First-principles data

r²SCAN on HSE06 geometries run on 3C-SiC (F-43m), vacancy of C next to a vacancy of Si, 3C polytype, charge -1, spin 1/2, about Cs symmetry, nucleus: C with 4 Si at 1.88 to 1.91 Å, 2.94 Å from the atom with the most spin (remark: in a test radical the isotropic part was over 25% off the all-electron value) finished: isotropic ¹³C hyperfine coupling a = 16.9 MHz, axial ¹³C hyperfine coupling b (A∥ = a + 2b) = 3.48 MHz